Calculations on Ag4AlGa3Te8 (P1, No. 1) with r2SCAN (remark: doubtful) yield a hole mass (harmonic mean over directions) of 0.785 m_e.

With r2SCAN, we obtain for a two-dimensional structure of SnAt2 (P6_3mc, No. 186) (1 monolayer) a hole mass (harmonic mean over directions) of 0.750 m_e.

Calculations on Al2InSi3C3N3 (P31m) with WC (remark: doubtful) yield a hole mass (harmonic mean over directions) of 0.742 m_e.

Calculations on Sr4Ag4TeS3Br4 (I4mm) with PBEsol yield a hole mass (harmonic mean over directions) of 0.584 m_e.

With PBEsol, we obtain for Ca2TiGeO6 (I4/m, No. 87) (remark: doubtful) a hole mass (harmonic mean over directions) of 1.751 m_e.

Calculations on Al8Sb3P5 (C2) with r2SCAN yield a hole mass (harmonic mean over directions) of 0.361 m_e and an energy of mixing from AlP and AlSb in the P42/mnm structure of 75.23 meV/atom.

Calculations on a sheet of NbSeSI2 (P-1) (1 layer) with r2SCAN+D3(BJ) (remark: doubtful) yield a hole mass (harmonic mean over directions) of 1.572 m_e.

Calculations on Rb4Zn2PbSn (Amm2, No. 38) with PBEsol yield a hole mass (harmonic mean over directions) of 0.971 m_e, a shear modulus (Hill average) of 6.34 GPa, a Young's modulus (Hill average) of 16.45 GPa, a Poisson's ratio (Hill average) of 0.297, a longitudinal speed of sound in a polycrystal of 2.259 km/s and a transverse speed of sound in a polycrystal of 1.214 km/s.

Calculations on Cs2KRbTe6 (Cm) with PBEsol yield a hole mass (harmonic mean over directions) of 0.517 m_e and an energy of mixing from CsRbTe3 and CsKTe3 in the Cmc21 structure of 0.463 meV/atom.

Calculations on a two-dimensional structure of AlAsSiS (P3m1, No. 156) (3 ML) with LDA yield a hole mass (harmonic mean over directions) of 0.179 m_e.

Calculations on Zr4S7Se (Cm) with rVV10 yield a hole mass (harmonic mean over directions) of 0.639 m_e, a shear modulus (Hill average) of 23.80 GPa, a Young's modulus (Hill average) of 59.08 GPa and a Poisson's ratio (Hill average) of 0.241.

With PBEsol, we obtain for AgAlSiSe4 (I-4, No. 82) a hole mass (harmonic mean over directions) of 0.975 m_e, a shear modulus (Hill average) of 20.83 GPa, a Young's modulus (Hill average) of 52.92 GPa, an elastic constant C11 of 55.83 GPa, an elastic constant C12 of 24.18 GPa and an elastic constant C13 of 32.59 GPa.

Calculations on SrPtO3 (Cmcm, No. 63) with r2SCAN (remark: doubtful) yield a hole mass (harmonic mean over directions) of 1.916 m_e.

Calculations on CaV2O6 (C2/c) with WC (remark: doubtful) yield a hole mass (harmonic mean over directions) of 3.229 m_e.

With PBEsol, we obtain for monocalcium silicate (Cmcm, No. 63) a hole mass (harmonic mean over directions) of 1.096 m_e, a shear modulus (Hill average) of 142.5 GPa, a Young's modulus (Hill average) of 346.0 GPa, a Poisson's ratio (Hill average) of 0.214, a longitudinal speed of sound in a polycrystal of 9.727 km/s and a transverse speed of sound in a polycrystal of 5.868 km/s. As measured, CaSiO3 (wollastonite, P-1) has a longitudinal speed of sound of 7.48 km/s and a transverse speed of sound of 4.26 km/s.

With rVV10, we obtain for Ga2Se5 (C2/m, No. 12) a hole mass (harmonic mean over directions) of 0.768 m_e, a shear modulus (Hill average) of 14.18 GPa, a Young's modulus (Hill average) of 35.61 GPa and a Poisson's ratio (Hill average) of 0.255.

Calculations on MgZnC2N4 (P2/m, No. 10) with HSE06 (remark: doubtful) yield a hole mass (harmonic mean over directions) of 0.793 m_e.

With PBEsol, we obtain for Pb4MgSe4S (I4) a hole mass (harmonic mean over directions) of 0.202 m_e and an energy of mixing from Pb4MgS5 and Pb4MgSe5 in the I4 structure of -1.708 meV/atom.

Calculations on CsK2At3 (P-3m1, No. 164) with r2SCAN+D3(BJ)-ATM+SOC yield a hole mass (harmonic mean over directions) of 0.735 m_e.

Calculations on Bi3InSe6 (Cmc2_1, No. 36) with PBEsol+D3(BJ) yield a hole mass (harmonic mean over directions) of 0.442 m_e.

Calculations on LaCrF6 (Fm-3m) with HSE06 yield a hole mass (harmonic mean over directions) of 7.641 m_e and a largest spin moment on one atom of 2.582 μB.

Calculations on a sheet of Tl2O (R-3m) (4 layers) with LDA (remark: doubtful) yield a hole mass (harmonic mean over directions) of 0.172 m_e.

With LDA, we obtain for CdAl4As4Se (R3m) a hole mass (harmonic mean over directions) of 0.238 m_e.

Calculations on BaScCuSe3 (P21/m) with r2SCAN yield a hole mass (harmonic mean over directions) of 0.733 m_e.